First-principles data

With PET-MAD-S 1.6 (machine-learned potential), we obtain for Al3Ga2PAs4 (11-20) (space group R3m, #160) (thickness t = 6.0 Å) an E_surf of 0.85 J m⁻².

Calculations on neutral Sn on the Ge site (SnGe) in SnLa2Ge2 (space group P4/mbm, #127) (relative to the pure elements, supercell of 30 atoms) with DFT (r2SCAN) yield a formation energy of 0.37 eV.